Computed values

amorphous Si₃N₄ surface with 4.3 NH₂ nm⁻² and 4.3 NH nm⁻², reaction N-H* + SiH2(NEt2)2 → N-SiH2(NEt2)* + HNEt2 (SiH2(NEt2)2 = bis(diethylamino)silane), 2.33 nm² surface unit cell
functional: HSE06-D3(BJ)//r²SCAN+rVV10
remark: not checked against measurements; its edge-sharing tetrahedra may be unusually reactive; one patch of a glass that a learned potential made; the slab has a lower form
reaction energy (from the separated reactants to the adsorbed products): -1.08 eV
reaction energy (from the separated reactants to the separated products): -0.70 eV
desorption energy of the gaseous product: 0.39 eV

CCHCHCHCCH₂CH₂CO + O → CCHCHCHCCHCH₂CO + OH reaction with all species adsorbed on Rh(211)
functional: RPBE//rev-vdW-DF2
remark: not checked against measurements
reaction energy (each species adsorbed separately): -0.14 eV

Al(acac)* → Al* + acac* on the Cu(111) surface, acac: acetylacetonate
functional: r²SCAN+rVV10//rev-vdW-DF2
remark: this method puts whole depositions too far uphill
reaction energy (each species adsorbed separately): 2.19 eV

breakup of adsorbed Al(CH₃CH(CH₂)CH₃)Cl into surface-bound AlCl and CH₃CH(CH₂)CH₃ fragments on the Al/Co-terminated (110) face of CoAl
functional: rev-vdW-DF2
remark: this method puts whole depositions too far uphill
reaction energy (each species adsorbed separately): -0.19 eV

the reaction MoO(OH)Cl2* → MoO2Cl2* + H* on Si-terminated hexagonal MoSi2(10-11)
functional: optB88-vdW//rev-vdW-DF2
remark: this method puts whole depositions too far uphill
reaction energy (each species adsorbed separately): -0.73 eV

amorphous phase of Al₃O₃N, reaction Al-O + H2O → Al-OH + H-O of one molecule with one Al-O bond, one representative 1.79 Å bond, attacked Al coordinated by 2 O and 2 N, leaving O by 3 Al at 89° and 131° to that bond
functional: r²SCAN on r²SCAN+rVV10 geometries
remark: the same calculation in r2SCAN+rVV10 missed its lab check on reaction energies; a learned potential made the glass; other bonds change too; the search is unsure in glasses with a metal; the attacked bond doesn't fully break
reaction energy (from the free gas and the empty glass, negative if favourable): 1.08 eV

Ru(dmbd)(CO)₂* on a-HfO₂ (6.7 OH per nm²), formed via Ru(dmbd)(CO)₃ → Ru(dmbd)(CO)₂* + CO, reaction Ru(dmbd)(CO)2* + H2 → Ru(dmbd)(CO)(H2)* + CO, 1.19 nm² surface unit cell
functional: optB88-vdW//r²SCAN+rVV10
remark: not checked against measurements; one patch of a glass that a learned potential made; the precursor's own reaction is doubtful
reaction energy (from the separated reactants to the adsorbed products): 1.16 eV
reaction energy (from the separated reactants to the separated products): 1.42 eV
desorption energy of the gaseous product: 0.26 eV

Si0.5Ge0.5(100)-(2×1), with one Cl on each dimer atom, etch step (*Si)2(*SiCl)GeCl + H(g) → (*Si)2GeHCl + *SiCl• (H• breaking the Ge-Si dimer bond, from the Ge side), at a site where one Ge atom starts bonded to Cl at 2.16, Si at 2.40, Si at 2.41, Si at 2.46 Å, 1.22 nm² cell
functional: rev-vdW-DF2//r²SCAN+rVV10
remark: not checked against measurements; one random arrangement of the alloy; other bonds change too
reaction energy (from the separated reactants to the product): -1.58 eV

hydrogenated amorphous silicon carbide (SiC:H) with 42% H (modelled as Si40C44H60), reaction Si-CH3 + NH3 → Si-NH2 + CH4 of one molecule with one Si-CH3 bond, at one 1.89 Å bond picked as typical, with the attacked Si bonded to 4 C, and the leaving C to 3 H and 1 Si at angles of 104°, 109° and 122° to the bond
functional: PBE0-D3(BJ) on r²SCAN+rVV10 geometries
remark: the same calculation in r2SCAN+rVV10 missed its lab check on reaction energies; the glass is a bond-switching model
reaction energy (from the free gas and the empty glass, with the by-product removed to the gas, negative if favourable): -0.69 eV

a-InGaZnO₄ surface, OH coverage 6.9 nm⁻², reaction O-H* + O-Zr(NEtMe)3* → (O)2Zr(NEtMe)2* + HNEtMe (later ligand exchange; following O-H* + Zr(NEtMe)4 → O-Zr(NEtMe)3* + HNEtMe; the grafted Zr is bonded to one O and one OH of the surface), surface cell area 1.16 nm²
functional: HSE06-D3(BJ)//r²SCAN+rVV10
remark: not checked against measurements; one patch of a glass that a learned potential made
reaction energy (to the separated products, at the best site found): 0.37 eV

amorphous hydrogenated silicon with 10 at.% hydrogen content (simulated as H₁₂Si₁₀₈), reaction Si-Si + HF → Si-F + H-Si of one molecule with one Si-Si bond, at a 2.36 Å bond chosen as representative, where the Si under attack is bound to 4 Si and the departing Si to 4 Si, the latter's back bonds at 88°, 102° and 111° to the bond
functional: rev-vdW-DF2 on r²SCAN+rVV10 geometries
remark: the same calculation in r2SCAN+rVV10 missed its lab check on reaction energies; a learned potential made the glass; other bonds change too; some cells of the glass have a lower form
reaction energy (from the free gas and the empty glass, negative if favourable): 0.10 eV

reaction Pt(CH3C(O)CHC(CH2)O)(acac)* → Pt(acac)* + CH3C(O)CHC(CH2)O* on Si-terminated PtSi(011) (axes b < a < c), acac: acetylacetonate
functional: r²SCAN+rVV10//rev-vdW-DF2
remark: this method puts whole depositions too far uphill
reaction energy (each species adsorbed separately): -1.36 eV

surface reaction CH₃CH_ads → CH₃_ads + CH_ads on NbSi₂(101̄2), Si termination
functional: r²SCAN+rVV10//rev-vdW-DF2
remark: not checked against measurements
reaction energy (each species adsorbed separately): -0.58 eV

clean TiN(100), reaction NMe3 → C3H8N* + H* (by C-H scission, on the surface's metal atoms; NMe3 = trimethylamine), 1.16 nm² surface unit cell
functional: RPBE//r²SCAN+rVV10
remark: not checked against measurements
reaction energy (from the separated reactants to the adsorbed products): 1.13 eV

Si(100)-(2×1), with one Cl on each dimer atom, etch step (*Ge)2(*SiCl)SiCl → the surface without it + SiCl2(g) (SiCl2 leaving, with its neighbour's Cl; Ge in place of two of the site's Si neighbours), 1.18 nm² cell
functional: r²SCAN+rVV10
remark: not checked against measurements; for the first to leave a perfect terrace
reaction energy (to the adsorbed products, before desorption): 4.65 eV

conversion of surface-bound cyclo[CCCH₂CH₂CHCHCH₂CH₂] to cyclo[CCCH₂CH₂CHCHCH₂CH] by O adatoms, with OH* as co-product, on Ru(0001)
functional: optB88-vdW//rev-vdW-DF2
remark: not checked against measurements
reaction energy (each species adsorbed separately): 0.49 eV

dissociation of adsorbed TiI₄ into TiI₃* and I* on Al-terminated Al₃Ti(110)
functional: rev-vdW-DF2
remark: this method puts whole depositions too far uphill
reaction energy (each species adsorbed separately): -0.10 eV

reaction Sc(Me-amd)* + H* → Sc* + HMe-amd* on Al/Sc-terminated Al3Sc(111), HMe-amd: N,N'-dimethylacetamidine, Me-amd: N,N'-dimethylacetamidinate
functional: rev-vdW-DF2
remark: this method puts whole depositions too far uphill
reaction energy (each species adsorbed separately): 1.52 eV

bare C54-TiSi2(001), reaction Ru(tmm)(CO)3 → Ru(tmm)(CO)2* + CO* (Ru(tmm)(CO)3 = tricarbonyl(trimethylenemethane)ruthenium) at a full inhibitor layer of 3-hexyne (bound by hexyne → C6H9* + H*; 2.6 per nm²), 1.57 nm² cell
functional: optB88-vdW//r²SCAN+rVV10
remark: not checked against measurements; the slab has a lower form
reaction energy (from the separated reactants to the adsorbed products): 0.05 eV

Cu₂O(100) with a bridging OH density of 5.6 nm⁻², as a model of the native oxide on Cu, reaction O-H* + AlMe3 → O-AlMe2* + CH4 (AlMe3 = trimethylaluminium), 1.43 nm² surface unit cell
functional: HSE06-D3(BJ)//r²SCAN+rVV10
remark: not checked against measurements
reaction energy (from the separated reactants to the adsorbed products): -2.37 eV
reaction energy (from the separated reactants to the separated products): -2.06 eV
reaction energy (from the separated reactants to the separated products, with the surface annealed): -2.34 eV
desorption energy of the gaseous product: 0.31 eV

amorphous MoO3 with 4.1 OH per nm² (a model of molybdenum's native oxide), reaction HfCp2Me2 → Hf(C5H5)2Me* + Me* (HfCp2Me2 = bis(cyclopentadienyl)dimethylhafnium), 1.46 nm² cell
functional: optB88-vdW//r²SCAN+rVV10
remark: not checked against measurements; one patch of a glass that a learned potential made
reaction energy (from the separated reactants to the adsorbed products): -2.20 eV

MoOF₄* → MoOF₃* + F* on Mo(111)
functional: optB88-vdW//rev-vdW-DF2
remark: this method puts whole depositions too far uphill
reaction energy (each species adsorbed separately): -1.12 eV

amorphous SiO₂ with 4.1×10¹⁴ OH/cm², reaction [C4H7O2]* + Mo(CO)6 → [C4H7O2]Mo(CO)5* + CO at a full inhibitor layer of butanoic acid (bound by nPrCOOH + OH* → C4H7O2* + H2O; 3.4 per nm²), 1.45 nm² surface unit cell
functional: optB88-vdW//r²SCAN+rVV10
remark: not checked against measurements; one patch of a glass that a learned potential made; the separated products may be too high; the slab has a lower form
reaction energy (from the separated reactants to the separated products): 0.09 eV

the reaction SiN(C(CH3)(NCH(CH3)2))(CH(CH3)2)* → iPr-amd* + Si* on Co/Si-terminated CoSi(100), iPr-amd: N,N'-diisopropylacetamidinate
functional: RPBE//rev-vdW-DF2
remark: not checked against measurements
reaction energy (each species adsorbed separately): -0.32 eV